First-principles data

1. Si(110) with a monolayer of H (one on each outermost Si atom), etch step (*Si)(*SiH)2SiBr + HF(g) → (*Si)(*SiH)SiBrF + *SiH2 (HF breaking the Si-Si chain bond), lateral cell size: 1.25 nm²: r2SCAN+rVV10 (remark: not checked against measurements) E_ads of the reactant (negative if bound) -0.24 eV, reaction energy from separated reactants to product 0.32 eV, ΔE_rxn (separated reactants → product, best site found) 0.25 eV
2. solution-phase oxidation by HO2⁻ of the Ge–Si linkage in GeH(GeH3)(SiH3)–SiH3 (a cluster mimicking SiGe, with water as solvent), 3 more waters included explicitly, 1 mol dm⁻³ etchant, oxidation proceeds stepwise: ωB97M-V/C-PCM//B3LYP-D4 (remark: this method missed its lab check) ΔG of the reactant complex vs. separated reactants (25 °C) 30.8 kJ mol⁻¹, ΔG_TS1 relative to the sum of the isolated reactants (Si–O bond making, T = 25 °C) 29.3 kJ mol⁻¹, free energy at 25 °C of the 1st intermediate, before bond scission, taking the separated reactants as zero -5.3 kJ mol⁻¹, relative Gibbs free energy of intermediate 2 at 25 °C (bond broken and not replaced, separated reactants = 0) -4.9 kJ mol⁻¹, Gibbs energy of the third transition state relative to the separated reactants (Ge-O forms and O-O breaks, 25 °C) 34.4 kJ/mol, relative Gibbs energy of the post-reaction complex (25 °C, separated reactants as zero) -405.6 kJ mol⁻¹
3. gas-phase dissociative electron attachment e⁻ + SiEtF2 → SiEtF + F⁻: B2GP-PLYP-D3(BJ)//ωB97X-D3(BJ) (remark: not checked against measurements) thermochemical onset at 0 K 1.88 eV
4. H2S adsorbed on W(110)-(2×1)-O with 0.5 ML O in threefold hollows, coverage 0.88 per nm², reacted: split into SH (on W) and H (on W), 1 S-H bond opened: r2SCAN+rVV10 (remark: not checked against measurements; other products may be lower) adsorption energy with surface reaction, referenced to the gas-phase molecule (exothermic negative) -2.11 eV
5. a shorted capacitor of wurtzite GaN (0001) between Mo(110) electrodes, 8 cation planes thick, bcc Mo strained to fit the film, abrupt single-domain model, at the interface that the polarization points away from: r2SCAN+rVV10 (remark: not checked against measurements) N_contacts/A for N(film)–Mo(electrode) 20.5 per nm², min. contact length (film N to electrode Mo) 2.13 Å, mean contact distance between the film's nitrogen and the electrode's molybdenum atoms 2.37 Å, N_contacts/A for Ga(film)–Mo(electrode) 20.5 per nm², min. contact length (film Ga to electrode Mo) 2.76 Å, mean contact distance between the film's gallium and the electrode's molybdenum atoms 3.03 Å
6. W5Si3 (I4/mcm): HSE06 (remark: not checked against measurements) Sharvin conductance per unit area through the (001) plane 0.397 ×10¹⁵ S/m², Sharvin conductance per unit area through the (100) plane 0.464 ×10¹⁵ S/m², Sharvin conductance per unit area through the (110) plane 0.442 ×10¹⁵ S/m², Sharvin conductance per unit area through the (101) plane 0.427 ×10¹⁵ S/m², Sharvin conductance per unit area through the (111) plane 0.435 ×10¹⁵ S/m², ballistic conductance per area, mean over all planes 0.447 ×10¹⁵ S/m²
7. reaction of adsorbed HCl with adsorbed O to give adsorbed OH and adsorbed Cl on the (100) surface of CoSi terminated by both Co and Si: rev-vdW-DF2 (remark: not checked against measurements) energy change of the surface reaction, each species adsorbed on its own -1.12 eV
8. silicon adlayer on silicon-terminated Mo5Si3(110), periodic surface cell of 1.01 square nanometres: rev-vdW-DF2 eΦ at an adsorbate coverage of 17.9 per nm² 4.39 eV, mean Bader charge per adsorbate at 17.9 per nm² 0.00 e
9. the aqueous cleavage of the Sn-O bond of Sn(OH)3-OSn(OH)3 (a cluster model of SnO2) by F⁻, 4 further explicit waters, etchant at 1 mol/L, a path on which the metal first binds the new group: r2SCAN-D4/SMD//B3LYP-D4 (remark: this method missed its lab check; the metal has fewer neighbors than in many solids, so may react far more easily than its film; the metal may hold too few waters; ωB97M-V's barriers on metals are below measured ones; forms with a further bridge, which can be much lower, were left out) ΔG‡ at 25 °C (maximum rise in G from the reactants or any prior minimum) 50.4 kJ mol⁻¹, per-bond log10 TST rate (rate in s⁻¹) for 1 M etchant at T = 25 °C 4.0
10. PtSi (Pnma), B_i: PBEsol (remark: the crystal distorts easily, so it may depend on the cell; a host atom left its site as it relaxed; another form has nearly the same energy) ΔV_rel, 192-site supercell 11.0 Å^3, d_min(defect–Si) 2.01 Å, net atomic charge of the B defect atom from Bader analysis -0.98 e
11. Ge-H cleavage reaction between F⁻(aq) and the Ge(SiH3)3-H cluster model of SiGe, reactants plus 3 explicit H2O, etchant conc. 1 M, direct non-adduct route: PBE0-D3(BJ)/SMD//B3LYP-D4 (remark: this method missed its lab check; a lower path may exist; ωB97M-V's barriers for Ge and SiGe are far above those from measured etch rates) ΔG‡ at 25 °C (maximum rise in G from the reactants or any prior minimum) 186.3 kJ mol⁻¹, per-bond log10 TST rate (rate in s⁻¹) for 1 M etchant at T = 25 °C -19.8
12. He–Zn pair (neutral atoms, isolated), energies in the center-of-mass system, collision at zero impact parameter, lowest state found: scalar-relativistic LDA (remark: not checked against measurements) r_min at 1000 eV 0.2253 Å, r_min at 3000 eV 0.126 Å
13. the reaction AlCl3F* → AlCl3* + F* on Al-terminated Al3Ta(110): r2SCAN+rVV10//rev-vdW-DF2 (remark: this method puts whole depositions too far uphill) energy change of the surface reaction, each species adsorbed on its own 0.19 eV
14. clean Ru(0001) surface, reaction Hf(NEtMe)4 → Hf(NEtMe)3* + NEtMe* (Hf(NEtMe)4 = tetrakis(ethylmethylamido)hafnium) at a full inhibitor layer of trimethoxy(propyl)silane (bound by Si(nPr)(OMe)3 → SiC6H15O3* + ½ H2; 1.9 per nm²), 1.57 nm² periodic slab model: r2SCAN+rVV10 (remark: not checked against measurements; the inhibitors move aside, over an unknown barrier) energy of the transition state with respect to the separated reactants 1.62 eV, activation barrier from the adsorbed state 2.53 eV, ΔETS = ETS(with inhibitor) − ETS(without inhibitor), best site on each surface 4.71 eV, E(adsorbed products) − E(separated reactants) -0.03 eV
15. reactant complex of the gas-phase abstraction Ru(PhEt)(chd) + H → Ru(cyclo[C(CH2CH2)CHCHCHCHCH])(chd) + H2, doublet; PhEt: ethylbenzene, chd: 1,3-cyclohexadiene: r2SCAN-D4//ωB97X-D3(BJ) (remark: not checked against measurements) enthalpy minus the summed enthalpies of the isolated reactants, all at 298 K 0.5 kJ mol⁻¹
16. amorphous InGaZnO4 of low density (5.24 g/cm³), Zn atom (bonded to 4 O; 3.30 Å from the defect) at an O vacancy holding one H (charge -1; as H on metal; the missing O was bonded to 2 Ga and 1 Zn; nearest metals Ga at 1.7 Å, Ga at 1.8 Å, Zn at 3.1 Å, Zn at 3.3 Å and In at 3.4 Å): LAK on r2SCAN geometries (remark: such values missed their lab check; a learned potential made the glass; metals trap two of the electrons, and in HSE06 such forms are almost never as stable as charge +1) ⁶⁷Zn quadrupole coupling C_Q (eQV_zz/h) 24.3 MHz
17. TiNi2Cu (Pmmn), with the a axis shorter than b: RPBE (remark: not checked against measurements) total Fermi surface area, summed over both spins 25.7 Å⁻², average Fermi velocity 3.96 ×10⁵ m/s, DOS at EF 0.575 states/(eV atom)
18. bare TiN(100), tricarbonyl(trimethylenemethane)ruthenium adsorbed on a full inhibitor layer of thiophene (bound by thiophene → C4H3S* + ½ H2; 3.9 per nm²), less one molecule per cell,, 1.78 nm² cell, gas at 10 Pa: transition-state theory on optB88-vdW//r2SCAN+rVV10 (remark: not checked against measurements; with estimated vibrations) log10 of the equilibrium fractional coverage by the intact molecule at 250 °C, ignoring reactions -0.9
19. In2O3 in the amorphous state, O atom (of a hydroxyl; neighbours In at 2.23 Å (which has 6 O), In at 2.28 Å (6 O), In at 2.29 Å (6 O); H at 0.986 Å; 0.99 Å from the defect) at interstitial H (charge +1; as a hydroxyl; nearest metals In at 2.9 Å, In at 2.9 Å, In at 2.9 Å, In at 3.1 Å and In at 3.1 Å): r2SCAN with a full core hole (remark: such values missed their lab check; a learned potential made the glass) oxygen K-edge absorption threshold shift ΔE relative to the same atom in the absence of the defect 2.34 eV, O K-edge absorption centroid shift relative to the same atom without the defect 1.24 eV
20. tin-doped Hf0.5Zr0.5O2 in the polar Pca2_1 phase, Sn on 6.25% of cation sites, zero stress, one Hf15Zr15Sn2O64 special quasirandom structure (SQS): r2SCAN (remark: not checked against measurements) average high-frequency dielectric constant ε∞ 4.85
21. gaseous RhCl: r2SCAN-D4//PBE0-D3(BJ) (remark: spin-orbit coupling is treated only roughly) E(BS singlet) − E(triplet) 34.1 kJ mol⁻¹
22. a-SiBCN containing 8 at.% H (Si28B24N54C8H10 cell), one He atom, transition-state geometry, one cell's bottleneck, ring composition 5 Si, 2 B, 7 N, center 1.64 Å from the nearest unperturbed host atom, shortest guest–host distance 1.75 Å (He–H): r2SCAN+rVV10 (remark: the glass is a bond-switching model) Bader charge on He -0.03 e, largest single-atom displacement of the glass network 0.15 Å, glass strain energy 0.02 eV
23. am-Al2O3 with a surface OH concentration of 7.2 per nm², C atom (in C2H5; bonded to 3 H and C) of reacted ZnEt2 (split into C2H5Zn (on O) and C2H5 (on Al)), 0.45 nm⁻² coverage: r2SCAN on r2SCAN+rVV10 geometries (remark: one small patch, and a learned potential made the glass; the surface is metastable, as it has a lower form; other products may be lower) ground-state partial charge on C from Bader analysis -0.01 e, atoms-in-molecules (AIM) charge on C with the core vacancy present and its charge counted -1.09 e, extra electrons in the adsorbate's Bader volumes with the core hole relative to the ground state (overestimate of charge transfer) 0.11
24. H2(ads) on TiSi(210) (Si-term., b < c < a): r2SCAN+rVV10//rev-vdW-DF2 (remark: the same calculation in rev-vdW-DF2 missed its lab check on binding energies) adsorption free energy in the harmonic approximation at 200 °C and 10 Pa 0.58 eV, adsorption free energy in the harmonic approximation at 300 °C and 10 Pa 0.78 eV, adsorption free energy in the harmonic approximation at 400 °C and 10 Pa 0.97 eV
25. decomposition of the NbBr adsorbate to Nb and Br adatoms on silicon-terminated NbSi2(10-12): RPBE//rev-vdW-DF2 (remark: this method puts whole depositions too far uphill; the surface itself rearranges) energy change of the surface reaction, each species adsorbed on its own 0.98 eV
26. N dangling bond (backed by two Si) near the interface of Si3N4 on Si(111), a-Si3N4 side of interface 2, d = 3.1 Å: TASK (remark: one site in one model; one charge is only metastable; the same calculation in HSE06 missed its lab check) thermodynamic transition level ε(0/-1) relative to the Si valence band maximum -1.00 eV
27. Tc–Ag pair (neutral atoms, isolated), energies in the center-of-mass system, collision at zero impact parameter, lowest state found: scalar-relativistic PBE0 (remark: not checked against measurements) r_min at 1 eV 2.049 Å, r_min at 3 eV 1.920 Å, r_min at 10 eV 1.696 Å, r_min at 30 eV 1.441 Å, r_min at 100 eV 1.158 Å, r_min at 300 eV 0.922 Å
28. wurtzite ZnO with Ca on 8.33% of the cation sites, (0001) film at +2% biaxial strain, one quasi-random Zn44Ca4O48 cell: PBEsol (remark: not checked against measurements) longitudinal wave velocity along the c axis at constant electric displacement 5.79 km s⁻¹
29. C-type Sc2O3, F_O, ground-state structure at each charge state q: DD-r2SCAN (remark: not checked against measurements) charge-state transition level (0/1−) referenced to the VBM 6.05 eV, ∂(ε(0/-1) − E_VBM)/∂P 20 meV/GPa, pressure dependence of the (0/-1) level depth below EC, d(EC − ET)/dP -12 meV/GPa
30. Ni–Zn pair (neutral atoms, isolated), lowest-lying state found, measured from the free-atom dissociation limit: scalar-relativistic MP2 (remark: not checked against measurements; far from CCSD(T), as second order isn't enough) pair interaction energy at an interatomic distance of 1.4 Å 11.35 eV, pair interaction energy at an interatomic distance of 1.5 Å 6.119 eV, pair interaction energy at an interatomic distance of 1.6 Å 2.851 eV, pair interaction energy at an interatomic distance of 1.8 Å -0.369 eV, pair interaction energy at an interatomic distance of 2 Å -1.365 eV
31. reaction [Zn(C2H3O2)(H2O)5]⁺ ⇌ [Zn(C2H3O2)(OH)(H2O)3] + H2O + H⁺ in aqueous solution, ligand, in any protonation state: acetate: r2SCAN-D4/SMD//B3LYP-D4 with 12 explicit outer waters (remark: the same calculation in ωB97M-V/SMD missed its lab check; the method's mean absolute error on like measurements is 2.6 log units) acidity constant pK_a at 25 °C 6.1
32. ordered Ga0.125Al0.875N (Cm), Zr_Al, ordered compound, not a random alloy, Wyckoff site 4b, 4 × N at d_avg = 1.89 Å: HSE06 (remark: a lower state may be missing; this method missed its lab check on levels) emission linewidth at 300 K for hole capture by the 0 charge state 0.60 eV